Relaxed structures from a DFT study of Te on As's site at the Ga core of the perfect 60° dislocation in GaAs (F-43m)

They can include metastable forms and reference structures, such as a clean host or a free molecule. Learned potentials proposed many of the starting structures, and made any amorphous part.

The defect in the dipole's cell (As287Ga288Te, charge +1), relaxed in r2SCAN:
576
Lattice="18.9511 -19.7375 -0.8986 22.6495 19.7375 0.508 0 0 16.0337" pbc="T T T"
As 24.826 -0.438 -0.229
As 23.017 -3.712 0.013
Ga 18.337 -2.888 -0.001
Ga 25.322 -2.876 0.015
Ga 23.181 -6.176 0.142
As 16.102 -3.758 0.087
As 20.648 -16.858 0.211
Ga 23.029 -16.025 0.207
As 23.191 -13.558 0.237
As 25.606 -10.276 0.231
Ga 20.929 -9.455 0.223
As 20.875 -6.994 0.164
As 27.956 -6.921 0.207
Ga 16.271 -6.198 0.225
As 30.334 -3.433 0.189
Ga 16.125 -16.033 0.269
As 16.278 -13.58 0.328
Ga 25.554 -12.766 0.252
Ga 18.582 -12.741 0.267
As 18.625 -10.286 0.268
Ga 27.95 -9.44 0.271
Ga 30.294 -5.988 0.272
Ga 14.073 -9.48 0.387
As 14.014 -7.059 0.392
Ga 11.648 -3.019 0.42
As 11.14 -0.644 0.39
As 11.789 -10.288 0.512
Ga 32.869 -2.733 0.495
Ga 9.481 -6.368 0.622
As 7.167 -7.047 0.726
As 9.473 -3.986 0.746
As 40.428 -0.434 0.664
As 33.497 -0.314 0.739
Ga 35.909 0.452 0.695
As 36.462 2.872 0.839
Ga 5.182 -2.847 0.877
Ga 1.202 0.445 1.048
Ga 32.14 3.972 1.008
Ga 34.448 7.045 0.962
As 5.714 -0.434 1.075
Ga 8.141 0.332 1.069
As 8.825 2.745 1.139
As 29.904 3.111 1.145
As 32.134 6.36 1.061
As 11.314 6.002 1.25
Ga 27.575 7.076 1.24
Ga 29.825 10.284 1.165
Ga 11.357 3.448 1.264
Ga 13.646 6.922 1.326
As 13.65 9.446 1.275
As 27.531 9.496 1.258
Ga 15.982 10.292 1.348
Ga 23.188 10.36 1.348
Ga 25.362 13.615 1.34
Ga 25.449 3.73 1.413
As 18.369 6.12 1.408
As 25.326 6.179 1.353
Ga 20.714 6.745 1.407
Te 20.669 9.441 1.376
As 16.049 12.772 1.354
As 23.044 12.787 1.38
Ga 18.4 13.57 1.397
As 25.512 16.059 1.421
As 14.442 -0.554 1.543
As 16.238 2.816 1.461
As 23.214 2.85 1.504
Ga 18.539 3.648 1.492
As 18.618 16.029 1.458
Ga 20.996 16.87 1.467
Ga 16.671 0.368 1.668
Ga 23.621 0.408 1.733
As 21.364 -0.447 1.75
As 28.274 -0.357 1.774
As 19.521 -3.721 2.026
Ga 21.796 -2.889 1.987
As 26.605 -3.658 2.064
Ga 14.934 -2.937 2.074
Ga 28.947 -2.77 2.122
Ga 30.269 0.905 2.07
Ga 19.54 -16.021 2.223
Ga 22.041 -12.735 2.241
As 22.094 -10.27 2.23
Ga 24.423 -9.455 2.225
As 17.423 -7.016 2.229
As 24.389 -6.979 2.162
Ga 19.7 -6.176 2.16
Ga 26.714 -6.138 2.187
As 17.203 -16.881 2.259
As 19.712 -13.564 2.263
Ga 15.184 -12.728 2.347
As 29.115 -10.318 2.293
Ga 17.486 -9.461 2.277
As 31.47 -6.884 2.308
As 15.202 -10.295 2.376
Ga 12.874 -6.266 2.414
As 12.75 -3.854 2.403
Ga 10.646 -9.52 2.54
Ga 33.841 -6.112 2.46
As 34.01 -3.63 2.506
As 10.617 -7.123 2.599
Ga 36.445 -2.853 2.57
As 36.969 -0.427 2.685
Ga 39.354 0.425 2.677
Ga 6.085 -6.203 2.756
Ga 8.466 -3.093 2.793
Ga 32.571 0.735 2.79
As 6.162 -3.773 2.856
Ga 35.465 3.793 2.863
As 35.542 6.214 2.944
As 2.272 -0.41 3.048
As 33.173 3.089 2.982
As 9.053 -0.727 3.096
Ga 4.654 0.439 3.078
As 5.207 2.865 3.108
Ga 7.655 3.62 3.138
Ga 31.002 7.117 3.089
As 30.971 9.518 3.147
Ga 28.764 3.905 3.166
As 7.76 6.112 3.162
As 28.722 6.312 3.229
Ga 10.138 6.889 3.233
As 12.665 2.701 3.308
Ga 12.478 10.324 3.259
Ga 26.429 10.312 3.29
As 26.433 12.747 3.33
Ga 13.146 0.228 3.426
As 26.601 2.912 3.424
Ga 14.983 3.628 3.425
As 14.872 6.119 3.355
As 21.903 6.128 3.446
Ga 17.198 6.953 3.415
Ga 24.179 6.995 3.356
As 17.134 9.438 3.374
As 24.145 9.45 3.377
As 19.561 12.775 3.411
Ga 21.91 13.578 3.412
Ga 24.437 16.897 3.443
As 19.763 2.847 3.523
Ga 22.047 3.665 3.505
As 22.097 16.032 3.462
Ga 19.397 10.343 3.563
As 17.898 -0.453 3.721
Ga 20.158 0.397 3.714
Ga 27.043 0.494 3.726
As 24.824 -0.438 3.781
As 23.017 -3.712 4.022
Ga 18.337 -2.888 4.008
Ga 25.321 -2.875 4.024
As 16.102 -3.758 4.096
As 20.648 -16.858 4.219
Ga 23.028 -16.024 4.216
As 23.191 -13.558 4.245
As 25.606 -10.275 4.239
Ga 20.929 -9.455 4.231
As 20.875 -6.994 4.172
As 27.956 -6.92 4.215
Ga 16.271 -6.198 4.233
Ga 23.181 -6.175 4.15
As 30.335 -3.432 4.198
Ga 16.126 -16.033 4.277
As 16.278 -13.58 4.336
Ga 25.554 -12.766 4.26
Ga 18.582 -12.741 4.275
As 18.626 -10.286 4.276
Ga 27.95 -9.439 4.279
Ga 30.293 -5.988 4.282
Ga 14.074 -9.48 4.396
As 14.014 -7.059 4.401
Ga 11.648 -3.018 4.428
As 11.14 -0.644 4.4
As 11.789 -10.287 4.521
Ga 32.872 -2.731 4.504
Ga 9.481 -6.368 4.631
As 7.167 -7.047 4.736
As 40.426 -0.431 4.674
As 33.505 -0.314 4.747
Ga 35.915 0.451 4.702
As 9.474 -3.986 4.756
As 36.463 2.872 4.847
Ga 5.176 -2.853 4.886
Ga 32.14 3.973 5.018
Ga 34.448 7.046 4.97
As 5.712 -0.438 5.083
Ga 8.139 0.33 5.078
Ga 1.2 0.446 5.058
As 8.823 2.743 5.148
As 32.134 6.361 5.07
As 29.904 3.113 5.153
Ga 29.83 10.284 5.177
Ga 11.355 3.447 5.273
As 11.312 6 5.258
Ga 13.644 6.921 5.338
Ga 27.569 7.074 5.251
As 13.639 9.444 5.288
As 27.539 9.495 5.277
Ga 25.449 3.739 5.422
As 18.397 6.143 5.425
As 25.318 6.187 5.365
Ga 20.695 6.97 5.424
As 20.679 9.439 5.423
Ga 15.969 10.279 5.378
Ga 22.981 10.3 5.371
As 23.034 12.748 5.398
As 16.054 12.767 5.367
Ga 18.406 13.587 5.427
Ga 25.344 13.597 5.352
As 25.506 16.046 5.43
As 16.248 2.829 5.471
As 23.217 2.847 5.523
Ga 18.55 3.672 5.503
As 18.615 16.041 5.473
Ga 20.995 16.873 5.479
As 14.446 -0.548 5.552
Ga 16.674 0.378 5.677
Ga 23.622 0.407 5.745
As 21.364 -0.446 5.76
As 28.274 -0.357 5.782
As 19.521 -3.721 6.035
Ga 21.796 -2.888 5.996
As 26.604 -3.658 6.072
Ga 14.935 -2.933 6.082
Ga 28.946 -2.77 6.129
Ga 30.269 0.905 6.073
Ga 19.54 -16.02 6.232
Ga 22.041 -12.734 6.25
As 22.093 -10.269 6.238
Ga 24.422 -9.455 6.233
As 17.423 -7.016 6.237
As 24.389 -6.979 6.17
Ga 19.7 -6.175 6.169
Ga 26.713 -6.138 6.195
As 17.202 -16.88 6.268
As 19.712 -13.563 6.272
As 29.111 -10.319 6.303
Ga 17.487 -9.461 6.285
As 31.47 -6.884 6.317
Ga 15.185 -12.728 6.355
As 15.203 -10.295 6.384
Ga 12.875 -6.265 6.423
As 12.752 -3.852 6.411
Ga 10.647 -9.519 6.55
Ga 33.843 -6.113 6.466
As 34.009 -3.63 6.515
As 10.618 -7.122 6.608
Ga 36.443 -2.848 6.584
As 36.967 -0.422 6.699
Ga 39.352 0.427 6.688
Ga 6.081 -6.204 6.764
Ga 8.464 -3.094 6.802
Ga 32.571 0.734 6.793
As 6.161 -3.774 6.865
Ga 35.465 3.794 6.87
As 33.174 3.088 6.989
As 35.542 6.214 6.952
As 9.052 -0.727 7.105
As 2.272 -0.412 7.055
Ga 4.653 0.438 7.086
As 5.207 2.865 7.116
Ga 7.654 3.62 7.146
Ga 31 7.117 7.098
Ga 28.764 3.904 7.176
As 7.759 6.112 7.17
As 28.721 6.311 7.238
Ga 10.136 6.889 7.242
As 30.973 9.518 7.158
As 12.666 2.702 7.315
Ga 12.473 10.323 7.271
Ga 26.401 10.311 7.289
As 26.43 12.745 7.339
Ga 13.146 0.23 7.434
As 26.599 2.914 7.433
Ga 14.984 3.632 7.432
As 14.873 6.12 7.364
As 21.883 6.158 7.424
Ga 17.195 6.967 7.413
Ga 24.162 7.007 7.371
As 17.172 9.446 7.373
As 24.117 9.457 7.358
Ga 19.497 10.273 7.412
As 19.568 12.738 7.41
Ga 21.898 13.575 7.41
As 19.764 2.853 7.531
Ga 22.037 3.697 7.503
As 22.097 16.029 7.47
Ga 24.435 16.895 7.45
As 17.899 -0.45 7.729
Ga 20.158 0.404 7.722
Ga 27.044 0.497 7.734
As 24.826 -0.437 7.791
As 23.017 -3.711 8.03
Ga 18.338 -2.885 8.017
Ga 25.321 -2.874 8.033
As 16.102 -3.756 8.104
As 20.648 -16.858 8.227
Ga 23.028 -16.025 8.224
As 25.603 -10.276 8.248
Ga 20.929 -9.454 8.24
As 20.876 -6.994 8.181
As 27.955 -6.921 8.223
Ga 16.271 -6.197 8.242
Ga 23.181 -6.175 8.159
As 30.333 -3.432 8.206
Ga 16.125 -16.032 8.286
As 16.278 -13.58 8.345
As 23.19 -13.559 8.253
Ga 25.553 -12.767 8.269
Ga 18.582 -12.74 8.284
As 18.626 -10.286 8.285
Ga 27.946 -9.44 8.287
Ga 30.292 -5.988 8.289
Ga 14.075 -9.48 8.404
As 14.015 -7.058 8.409
Ga 11.647 -3.018 8.436
As 11.14 -0.643 8.407
As 11.792 -10.288 8.529
Ga 32.868 -2.731 8.511
Ga 9.48 -6.368 8.639
As 7.166 -7.048 8.743
As 40.428 -0.432 8.681
Ga 35.908 0.457 8.712
As 9.473 -3.987 8.763
As 33.496 -0.312 8.756
Ga 5.174 -2.854 8.894
As 36.461 2.875 8.856
Ga 32.141 3.971 9.025
Ga 34.448 7.045 8.979
As 5.711 -0.439 9.091
Ga 8.138 0.33 9.086
Ga 1.201 0.445 9.065
As 32.135 6.359 9.078
As 8.823 2.743 9.156
As 29.905 3.11 9.161
Ga 29.82 10.283 9.182
Ga 11.355 3.448 9.281
As 11.312 6.001 9.266
Ga 13.643 6.923 9.342
Ga 27.564 7.077 9.258
As 13.649 9.446 9.291
As 27.526 9.496 9.275
Ga 25.445 3.742 9.43
As 18.401 6.15 9.424
As 25.314 6.189 9.37
Ga 20.705 6.98 9.42
As 20.673 9.443 9.393
Ga 15.989 10.278 9.365
Ga 22.976 10.288 9.368
As 23.03 12.742 9.398
As 16.058 12.765 9.371
Ga 18.415 13.569 9.414
Ga 25.336 13.595 9.358
As 25.505 16.044 9.438
As 16.25 2.831 9.478
As 23.211 2.858 9.52
Ga 18.549 3.681 9.508
As 18.618 16.03 9.475
Ga 20.994 16.873 9.483
As 14.446 -0.547 9.56
Ga 16.674 0.381 9.685
Ga 23.619 0.416 9.749
As 21.364 -0.444 9.767
As 28.274 -0.356 9.79
As 19.521 -3.719 10.043
Ga 21.796 -2.886 10.004
As 26.605 -3.659 10.08
Ga 14.935 -2.932 10.09
Ga 28.946 -2.77 10.138
Ga 30.269 0.904 10.088
Ga 19.54 -16.02 10.239
As 22.094 -10.27 10.247
Ga 24.422 -9.455 10.242
As 17.423 -7.015 10.246
As 24.389 -6.979 10.179
Ga 19.701 -6.174 10.177
Ga 26.714 -6.139 10.203
As 17.202 -16.88 10.277
As 19.712 -13.563 10.28
Ga 22.041 -12.734 10.258
As 29.111 -10.318 10.309
Ga 17.487 -9.461 10.294
As 31.47 -6.883 10.323
Ga 15.185 -12.728 10.364
As 15.203 -10.294 10.394
Ga 12.875 -6.264 10.431
As 12.752 -3.852 10.419
Ga 33.843 -6.113 10.466
As 34.01 -3.63 10.52
Ga 10.647 -9.519 10.555
As 10.618 -7.122 10.616
Ga 36.443 -2.847 10.581
As 36.968 -0.422 10.701
Ga 39.353 0.427 10.693
Ga 6.081 -6.204 10.771
Ga 8.465 -3.094 10.81
Ga 32.571 0.736 10.807
As 6.161 -3.774 10.873
Ga 35.465 3.794 10.881
As 33.173 3.089 10.999
As 35.542 6.214 10.962
As 9.053 -0.727 11.113
As 2.272 -0.412 11.063
Ga 4.653 0.438 11.094
As 5.207 2.865 11.124
Ga 31 7.117 11.105
Ga 7.655 3.62 11.154
Ga 28.763 3.905 11.181
As 7.759 6.112 11.179
As 28.72 6.312 11.243
Ga 10.136 6.889 11.249
As 30.973 9.518 11.16
As 12.666 2.703 11.323
Ga 12.473 10.323 11.269
Ga 26.401 10.311 11.293
As 26.43 12.745 11.343
Ga 13.145 0.231 11.441
As 26.6 2.914 11.438
Ga 14.984 3.632 11.438
As 14.873 6.121 11.369
As 21.883 6.157 11.427
Ga 17.195 6.968 11.407
Ga 24.162 7.007 11.377
As 17.172 9.446 11.374
As 24.117 9.457 11.362
Ga 19.497 10.274 11.374
As 19.568 12.738 11.412
Ga 21.898 13.575 11.405
As 19.764 2.853 11.535
Ga 22.037 3.697 11.507
As 22.097 16.029 11.476
Ga 24.435 16.895 11.456
As 17.899 -0.45 11.736
Ga 20.158 0.404 11.729
Ga 27.042 0.496 11.741
As 24.825 -0.439 11.794
As 23.017 -3.712 12.038
Ga 18.338 -2.885 12.025
Ga 25.322 -2.875 12.039
As 16.102 -3.756 12.112
As 20.648 -16.857 12.236
Ga 23.028 -16.024 12.232
Ga 20.929 -9.455 12.249
As 20.876 -6.994 12.189
As 27.956 -6.921 12.232
Ga 16.271 -6.197 12.25
Ga 23.181 -6.175 12.167
As 30.335 -3.432 12.214
Ga 16.126 -16.033 12.295
As 23.191 -13.558 12.262
Ga 25.554 -12.766 12.277
Ga 18.582 -12.741 12.292
As 18.626 -10.286 12.293
As 25.606 -10.275 12.257
Ga 27.95 -9.44 12.295
Ga 30.293 -5.988 12.296
As 16.278 -13.58 12.353
Ga 14.074 -9.479 12.413
As 14.015 -7.058 12.417
Ga 11.648 -3.018 12.444
As 11.14 -0.643 12.415
As 11.789 -10.287 12.538
Ga 32.872 -2.732 12.518
Ga 9.481 -6.368 12.647
As 40.426 -0.431 12.689
Ga 35.915 0.451 12.719
As 7.167 -7.048 12.75
As 9.474 -3.986 12.771
As 33.505 -0.314 12.764
Ga 5.176 -2.852 12.902
As 36.463 2.871 12.864
Ga 32.14 3.973 13.034
Ga 34.448 7.046 12.987
As 5.712 -0.438 13.099
Ga 8.139 0.33 13.094
Ga 1.2 0.447 13.073
As 32.134 6.36 13.086
As 8.823 2.744 13.164
As 29.903 3.112 13.169
Ga 29.829 10.284 13.186
Ga 11.355 3.447 13.288
As 11.312 6.001 13.274
Ga 13.643 6.922 13.347
Ga 27.568 7.074 13.265
As 13.638 9.445 13.294
As 27.538 9.494 13.273
Ga 25.448 3.737 13.437
As 18.397 6.143 13.423
As 25.317 6.186 13.375
Ga 20.696 6.97 13.417
As 20.678 9.439 13.363
Ga 15.969 10.281 13.352
Ga 22.981 10.301 13.365
As 23.034 12.749 13.397
As 16.054 12.768 13.375
Ga 18.407 13.588 13.402
Ga 25.344 13.598 13.363
As 25.506 16.046 13.445
As 16.249 2.829 13.485
As 23.217 2.845 13.518
Ga 18.55 3.673 13.514
As 18.615 16.042 13.478
Ga 20.995 16.874 13.488
As 14.446 -0.548 13.568
Ga 16.674 0.379 13.692
As 21.364 -0.447 13.774
As 28.274 -0.358 13.797
Ga 23.622 0.406 13.755
Ga 21.796 -2.889 14.012
As 19.521 -3.721 14.051
As 26.604 -3.659 14.088
Ga 14.935 -2.933 14.099
Ga 28.946 -2.77 14.145
Ga 30.269 0.904 14.089
Ga 19.54 -16.021 14.248
As 24.389 -6.979 14.187
Ga 19.7 -6.176 14.185
Ga 26.714 -6.139 14.212
As 17.202 -16.881 14.286
As 19.712 -13.564 14.289
Ga 22.041 -12.735 14.267
As 22.094 -10.27 14.255
As 29.115 -10.318 14.319
Ga 17.486 -9.461 14.302
Ga 24.423 -9.455 14.25
As 17.423 -7.016 14.254
As 31.47 -6.883 14.332
Ga 15.184 -12.728 14.372
As 15.202 -10.295 14.402
Ga 12.875 -6.265 14.439
As 12.752 -3.852 14.428
Ga 33.841 -6.112 14.473
As 34.01 -3.63 14.53
Ga 10.646 -9.519 14.565
As 10.617 -7.122 14.624
Ga 36.444 -2.853 14.594
As 36.968 -0.426 14.714
Ga 39.353 0.425 14.704
Ga 6.085 -6.202 14.779
Ga 8.466 -3.093 14.817
Ga 32.571 0.734 14.81
As 6.163 -3.773 14.881
Ga 35.464 3.793 14.888
As 33.173 3.088 15.006
As 35.542 6.214 14.97
As 9.053 -0.727 15.121
As 2.272 -0.41 15.071
Ga 4.654 0.439 15.101
As 5.207 2.865 15.133
Ga 31.002 7.118 15.114
Ga 7.655 3.62 15.163
Ga 28.764 3.902 15.192
As 7.76 6.112 15.187
As 30.97 9.518 15.171
Ga 19.398 10.346 15.222
As 12.665 2.701 15.331
As 28.722 6.31 15.252
Ga 10.138 6.89 15.258
As 24.146 9.449 15.342
Ga 12.478 10.324 15.282
Ga 26.43 10.312 15.291
Ga 13.145 0.229 15.449
As 26.6 2.911 15.446
Ga 14.983 3.628 15.445
As 14.872 6.119 15.378
As 21.9 6.127 15.406
Ga 17.197 6.954 15.406
Ga 24.178 6.994 15.392
As 17.133 9.439 15.373
As 26.434 12.747 15.351
As 19.561 12.775 15.411
Ga 21.91 13.578 15.402
As 19.763 2.848 15.544
Ga 22.046 3.665 15.507
As 22.097 16.032 15.484
Ga 24.437 16.897 15.463
As 17.897 -0.453 15.744
Ga 20.158 0.397 15.738
Ga 27.045 0.494 15.75
